Calculated properties

| crystal | space group | system | method | result |
|---|---|---|---|---|
| cubic YNi4Au3O12 | No. 204 | - | r2SCAN | Curie point Tc 466 K; mean-field estimate of the ordering temperature 659 K; paramagnetic Curie temperature θp 659 K; spin-wave bandwidth 735 meV |
| trigonal Ba2(BO3)Br | No. 164 | - | r2SCAN + SOC | magnitude of the valence-band spin splitting 0.00 meV; α (VB spin splitting) 0.00 eV Å; spin splitting of the conduction band 0.00 meV; spin-splitting strength α in the conduction band 0.00 eV Å |
| HfZrIr6 | P4/mmm | - | r2SCAN | real relative permittivity (n² − k²) at 633 nm 2.8; imaginary dielectric function ε2(633 nm) 22 |
| hexagonal Sc2TiZn6 | No. 191 | - | r2SCAN | compression modulus 93 GPa |
| tetragonal Ti2TaIr | No. 131 | - | r2SCAN | unscreened plasma frequency 3.90 eV; Fermi velocity vF (rms) 3.71 ×10⁵ m/s; ρ·λ 12.6 ×10⁻¹⁶ Ω m²; smallest principal plasma frequency 3.72 eV; Drude plasma energy (maximum over directions) 3.99 eV; ρλ along the most favorable axis 12.1 ×10⁻¹⁶ Ω m² |
| monoclinic Fe2Pd8Ag | No. 12 | - | r2SCAN | NN Fe–Pd separation 2.61 Å; NN Pd–Ag separation 2.72 Å |
| orthorhombic MgScRhO4 | No. 74 | - | r2SCAN | B/G ratio 2.83; longitudinal acoustic velocity 7.08 km/s; vt 3.47 km/s; mean sound velocity vm 3.90 km/s; Debye temperature 516 K; κ_min 1.5 W/m·K |
| monoclinic Ag3Au4Zn2 | No. 12 | - | r2SCAN | ρ × λ (worst axis) 12.6 ×10⁻¹⁶ Ω m² |
| orthorhombic MgPdAl3 | No. 62 | - | r2SCAN | elastic tensor component C44 21.4 GPa; elastic tensor component C55 18.6 GPa; elastic tensor component C66 48.2 GPa |
| orthorhombic AcCm3N4 | No. 38 | - | r2SCAN | calculated band-gap energy 0.00 eV |
| monoclinic AgCuPd2F8 | No. 12 | - | r2SCAN+U | Ag magnetic moment -0.15 μ_B; Cu magnetic moment 0.79 μ_B; Pd magnetic moment -0.22 μ_B |
| PbTe2 | Pa-3 | - | r2SCAN+rVV10 shifted to the HSE06 gap | long-wavelength limit of the optical refractive index n∞ 3.52; high-frequency relative permittivity 12.4; index of refraction at 589 nm 3.86; direct absorption onset at α = 1 μm⁻¹ 1.24 eV; calculated absorption onset energy minus bandgap 0.59 eV; direct absorption onset at α = 10 μm⁻¹ 1.49 eV |
| monoclinic C19H13N | No. 15 | - | HSE06 | calculated band-gap energy 2.59 eV |
| Y2BiOsO8 | Cmmm | - | r2SCAN | unsigned on-site spin magnetic moment (Os, w/ SOC) 0.32 μ_B; total spin magnetic moment with spin-orbit coupling 0.65 μB per formula unit |
| Ba6Sb2PI3 | C2/m | - | r2SCAN+rVV10 | Bader partial charge averaged over Ba sites 1.35 e; Bader partial charge averaged over Sb sites -1.84 e; Bader partial charge averaged over P sites -1.92 e; Bader partial charge averaged over I sites -0.83 e |
| Sr3Pt2Sn3 | C2/m | - | r2SCAN | NN Pt–Sn separation 2.65 Å; NN Sr–Pt separation 2.96 Å; NN Sr–Sn separation 3.39 Å |
| orthorhombic LaWN3 | No. 26 | - | r2SCAN | E_above_hull 12 meV atom⁻¹; cohesive energy Ec 6.46 eV atom⁻¹; mass per unit volume 9.28 g/cc; E_form (SOC) -1.197 eV atom⁻¹ |
| rhombohedral AuTi5N4 | No. 166 | - | r2SCAN | Au 5d orbital occupancy per atom 9.6; centre of gravity of the occupied Au 5d states with respect to the Fermi energy -4.83 eV; Ti 3d orbital occupancy per atom 2.6; centre of gravity of the occupied Ti 3d states with respect to the Fermi energy -3.49 eV; N 2p orbital occupancy per atom 4.2; centre of gravity of the occupied N 2p states with respect to the Fermi energy -5.64 eV |
| tetragonal MgIr2Al2 | No. 127 | - | r2SCAN | bare Drude plasma energy 5.16 eV; smallest principal value of unscreened ħω_p 4.67 eV; energy of the lowest plasmon mode 21.87 eV; localised surface plasmon Q factor (−ε1/ε2) for 633 nm light 0.21; solar absorptance of an opaque sample 42 %; visible transmittance T_vis at a film thickness of 10 nm 31 % |
| tetragonal ZrTi2SnC | No. 123 | 119Sn Mössbauer spectrum | r2SCAN | isomeric shift of Sn referred to CaSnO3 or SnO2 1.56 mm/s; Sn quadrupole splitting -0.59 mm/s; main component Vzz of the EFG tensor at Sn 7.13 ×10²¹ V/m²; (Vxx − Vyy)/Vzz at the Sn site 0.11 |
| tetragonal BaZnF4 | No. 140 | - | HSE06 | calculated minimum direct band gap 6.78 eV; calculated band gap with SOC 6.75 eV |
| orthorhombic PbSn3Te4 | No. 65 | - | r2SCAN+rVV10 | Bader partial charge averaged over Pb sites 0.72 e; Bader partial charge averaged over Sn sites 0.71 e; Bader partial charge averaged over Te sites -0.71 e |
| trigonal MgRhPuO6 | No. 163 | - | r2SCAN | E_above_hull 66 meV atom⁻¹; cohesive energy Ec 5.16 eV atom⁻¹; mass per unit volume 7.43 g/cc; E_form (SOC) -2.176 eV atom⁻¹ |
| tetragonal La2Pd3ZnSi4 | No. 115 | - | r2SCAN | Bader partial charge averaged over La sites 1.57 e; Bader partial charge averaged over Pd sites -1.09 e; Bader partial charge averaged over Zn sites 0.07 e; Bader partial charge averaged over Si sites 0.01 e |
| triclinic La2Co | No. 2 | - | r2SCAN | La 5d orbital occupancy per atom 2.3; centre of gravity of the occupied La 5d states with respect to the Fermi energy -1.53 eV; La 4f orbital occupancy per atom 0.2; centre of gravity of the occupied La 4f states with respect to the Fermi energy -1.39 eV; Co 3d orbital occupancy per atom 7.9; centre of gravity of the occupied Co 3d states with respect to the Fermi energy -1.71 eV |
| orthorhombic BaLaMnSe3 | No. 63 | - | r2SCAN+rVV10 | centre of gravity of the occupied Mn 3d states with respect to the Fermi energy -3.78 eV; Se 4p orbital occupancy per atom 4.9; centre of gravity of the occupied Se 4p states with respect to the Fermi energy -4.16 eV |
| tetragonal CuAu2Zn | No. 119 | - | r2SCAN | Bader partial charge averaged over Cu sites 0.30 e; Bader partial charge averaged over Au sites -0.46 e; Bader partial charge averaged over Zn sites 0.61 e |
| rhombohedral NaYZn(SO4)3 | No. 161 | - | r2SCAN + SOC | magnitude of the valence-band spin splitting 0.00 meV; spin splitting of the conduction band 0.00 meV |
| CH5NaO6P2 | P21/c | - | r2SCAN+rVV10 | elastic tensor component C44 19.2 GPa; elastic tensor component C55 27.1 GPa; elastic tensor component C66 19.1 GPa; elastic tensor component C15 17.6 GPa; elastic tensor component C25 -0.4 GPa; elastic tensor component C35 9.7 GPa |
| MnPdTe4 | C2/m | - | r2SCAN+rVV10 | Mn 3d orbital occupancy per atom 5.5; centre of gravity of the occupied Mn 3d states with respect to the Fermi energy -3.41 eV; Pd 4d orbital occupancy per atom 9.1; centre of gravity of the occupied Pd 4d states with respect to the Fermi energy -3.86 eV; Te 5s orbital occupancy per atom 1.9; centre of gravity of the occupied Te 5s states with respect to the Fermi energy -11.57 eV |
| monoclinic Rb2SiTeSeS | No. 12 | - | r2SCAN+rVV10 shifted to the HSE06 gap | direct absorption onset at α = 1 μm⁻¹ 3.43 eV; calculated absorption onset energy minus bandgap 0.42 eV; direct absorption onset at α = 10 μm⁻¹ 3.94 eV; coefficient of direct absorption for 589 nm light 0.00 per μm; ideal PCE at 0.5 μm absorber thickness (direct transitions only) 1.7 % |
| tetragonal V3WMo4 | No. 123 | - | r2SCAN | calculated band-gap energy 0.00 eV |